Computed values

According to DFT (LDA), a sheet of GeBi2Te4 in R-3m (2 layers) has an EA of 4.4 eV.